{"compound": "TaN(001)/monoclinic HfO2(001)/TaN(001)", "system": "Ta atom (bonded to 4 N at 2.12 to 2.25 Å and 1 O at 2.28 Å; in the electrode's outer plane) in a stack", "method": "LAK ΔSCF on r²SCAN geometries", "remark": "atoms' shifts narrowly missed their lab check; one small model of the interface; the stack has a lower, rebuilt form", "Ta 4f binding-energy shift from gaseous TaF5 (Fermi-level reference for the solid, vacuum-level reference for the gas) [eV]": -12.05, "Ta 4f core-level shift relative to the mean binding energy inside the electrode [eV]": -0.18}